DFT results

SnGe2Sb2S6 [#160] | rev-vdW-DF2 | cell volume per atom: 23.2 A^3/atom